{"formula": "monoclinic Ba2MnCd3As4", "sg": "P21/m", "xc": "r2SCAN+rVV10, averaged at 300 K", "direction-averaged hole mass [m_0]": 0.50}
{"formula": "tetradymite-type Bi2Te2Se", "sg": "R-3m", "xc": "r2SCAN+D4", "net magnetization [μB/atom]": 0.00}